Computed values

| compound | space group | case | theory | calculated electronic band gap [eV] |
|---|---|---|---|---|
| AgFeZr4 | - | film with its surfaces parallel to the (110) planes, about 9 Å thick, with Ta for the outermost Zr | HSE06 | 0.0 |
| ScHfRuCo | P4mm | (110) surface, 4.5 Å film | HSE06 | 0.0 |
| Co5Fe2Ge | Pbam | (100) facet, 12.2 Å film | HISS | 0.0 |
| Ni2PtFe | I-4m2 | (100) facet, 5.4 Å film | r²SCAN+rVV10 | 0.0 |
| AlIn5P2As3Sb | Pm | - | WC | 0.0 |
| Ag5Al | P-62m | - | HSE06 | 0.0 |
| AlPt3Mg2 | Cmmm | - | HSE06 | 0.0 |
| Zn3Mg2Se5 | I-4m2 | - | r²SCAN+D3(BJ)-ATM | 2.3 |